Simulation summary

Compound, Symmetry, Case, Theory, Remark, Result
Ga3InNSb3, Cm, -, r²SCAN, -, energy of formation 0.2 eV/atom
MgFe2O3, C2/m, at 3 GPa, GGA-PBEsol, not the ground state, density of states within about 0.4 eV of the Fermi level 0.574 states/eV per atom; highest zone-centre vibration of the computed cell 499.3 cm⁻¹; largest spin moment on one atom 3.297 μB
GeSi2, P-3m1, at 1.5 GPa, GGA-PBEsol, without LO-TO splitting, top optical phonon 497 cm-1
CsHf2N3, P-3m1, -, GGA-PBEsol, -, volume 15 Å³/atom
AlVZn2, P4/mmm, -, HISS+SOC, -, calculated band gap 0.0 eV
Al3As2Sb, P3m1, -1% biaxial strain in the (0001) plane, RS-DDH, -, calculated band gap 1.2 eV
Co3PdSi4, R3, -, r²SCAN, -, density 7.220 g/cm³; mean distance to the nearest neighbour 2.328 Å; lattice constant a 6.323 Å; lattice constant c 7.882 Å; mean distance from the Pd site to its 13 nearest neighbours 2.598 Å
ordered Sn2.5Ge0.5C2, Cm, -, r2SCAN+SOC, doubtful: it includes the strain energy of another functional's geometry, energy of formation 0.7 eV/atom
AuCuZn2, P4/mmm, -, MACE-MPA-0 (machine-learned potential), -, shear modulus (Hill average) 20.95 GPa; Young's modulus (Hill average) 59.21 GPa; elastic constant C11 115.2 GPa; elastic constant C12 112.8 GPa; elastic constant C13 110.0 GPa; elastic constant C33 130.0 GPa
YScGa2N4, P4mm, -, r2SCAN+D3(BJ)-ATM, -, lowest optical phonon at the zone centre (negative if imaginary) -241.1 cm⁻¹
D022 Ni3Ta, -, -, r2SCAN-L, -, density of states within about 0.2 eV of the Fermi level 0.384 states/eV per atom; mean Fermi velocity 4.307 10⁵ m/s
MgS3Te2Zn4, I-4m2, in the unit cell of MgCd4S3Te2, GGA-PBEsol, -, calculated band gap 0.7 eV